ωB97X-D3(BJ) run on gas-phase reaction Hf(CH3)2Cp2 + Si(NH2)4 → Hf(NHSi(NH2)3)(CH3)Cp2 + CH4, second reactant: a molecular model of an amino group; surface modeled: silicon nitride finished: entropy change of the reaction at 298 K and 1 bar = -39.5 J/(mol K), ΔZPE of reaction = 0.9 kJ/mol
ωB97X-D3(BJ) run on gas-phase oxidative-addition pathway from CuCl + SiH₂Cl₂ to CuH(SiHCl₂)Cl (remark: a species has a lower, rearranged form; the path may end in a higher isomer of the product; a species is a high-lying triplet, not what would really form) finished: entropy change of the reaction at 298 K and 1 bar = -105.4 J/(mol K), ΔZPE of reaction = -7.6 kJ/mol
ωB97X-D3(BJ) run on gas-phase reaction MoO2Br2 + SiF(OSiH3)3 → MoO2BrF + SiBr(OSiH3)3, second reactant: a molecular model of a fluoride; surface modeled: silica finished: entropy change of the reaction at 298 K and 1 bar = 15.3 J/(mol K), ΔZPE of reaction = -1.7 kJ/mol
ωB97X-D3(BJ) run on gas-phase ligand exchange via proton transfer TiBr₄ + CH₃CH(CH₃)OH → Ti(CH₃CH(CH₃)O)Br₃ + HBr finished: entropy change of the reaction at 298 K and 1 bar = -5.9 J/(mol K), ΔZPE of reaction = -11.5 kJ/mol
ωB97X-D3(BJ) run on the gas-phase reaction Si(CH3)3(NHSi(CH3)3) + cyclo[OSiH2OSiH2OSiH2] → Si(CH3)3(NHSiH2OSiH2OSiH2OSi(CH3)3), second reactant: a molecular model of a siloxane ring of three Si; surface modeled: silica finished: entropy change of the reaction at 298 K and 1 bar = -158.3 J/(mol K), ΔZPE of reaction = 4.2 kJ/mol
ωB97X-D3(BJ) run on gas-phase reaction HF + Si(CH3)(OSiH3)3 → CH4 + SiF(OSiH3)3, second reactant: a molecular model of a methyl; surface modeled: a low-k organosilicate finished: entropy change of the reaction at 298 K and 1 bar = 2.1 J/(mol K), ΔZPE of reaction = 3.6 kJ/mol
ωB97X-D3(BJ) run on the gas-phase protolysis IrCp(CO)2 + HI → IrI(CO)2 + CpH finished: entropy change of the reaction at 298 K and 1 bar = 41.4 J/(mol K), ΔZPE of reaction = 8.7 kJ/mol
ωB97X-D3(BJ) run on gas-phase reaction SiCl(CH3)3 + SiH(OSiH3)3 → SiH(CH3)3 + SiCl(OSiH3)3, second reactant: a molecular model of a hydride; surface modeled: silica finished: entropy change of the reaction at 298 K and 1 bar = 20.0 J/(mol K), ΔZPE of reaction = -2.4 kJ/mol
ωB97X-D3(BJ) run on insertion SnCl₄(g) + SiCl₂(g) → Sn(SiCl₃)Cl₃(g) finished: entropy change of the reaction at 298 K and 1 bar = -162.1 J/(mol K), ΔZPE of reaction = 6.0 kJ/mol
ωB97X-D3(BJ) run on HfF₃ + SiH₃F abstraction channel of the gas-phase HfF₄ + SiH₃ reaction finished: entropy change of the reaction at 298 K and 1 bar = 13.4 J/(mol K), ΔZPE of reaction = 9.0 kJ/mol
ωB97X-D3(BJ) run on silylation channel of the gas-phase Al(CH₃)₃ + SiH₂Cl₂ reaction leading to Al(SiHCl₂)(CH₃)₂ + CH₄ finished: entropy change of the reaction at 298 K and 1 bar = -2.7 J/(mol K), ΔZPE of reaction = 5.1 kJ/mol
ωB97X-D3(BJ) run on the gas-phase ligand exchange B(CH3)3 + Zn(C2H5)2 → B(CH2CH3)(CH3)2 + Zn(C2H5)(CH3) finished: entropy change of the reaction at 298 K and 1 bar = 13.8 J/(mol K), ΔZPE of reaction = -0.3 kJ/mol